## NbSn2 (I4/mmm)
GGA-PBEsol results
electronic density of states near the Fermi level (within about 0.2 eV): 0.382 states/eV per atom
average electron speed at the Fermi level: 5.842 10⁵ m/s

## BaPt4B4 (I4/m), (001) surface, 7.0 Å film
HSE results
remark: doubtful: the cells may differ in a second way, such as a distortion that only some of them made, so their differences needn't come from the stated change
electronic density of states near the Fermi level (within about 0.2 eV): 0.130 states/eV per atom

## La6GaSn2, (10-10) film, thickness: approx. 7 Å, indexing: ordered cell, substitution: Sc for outermost La
HSE results
electronic density of states near the Fermi level (within about 0.2 eV): 0.738 states/eV per atom

## Hf5C4N (Immm), (010) surface plane, 4.6-Å-thick slab
optPBE-vdW results
electronic density of states near the Fermi level (within about 0.2 eV): 0.299 states/eV per atom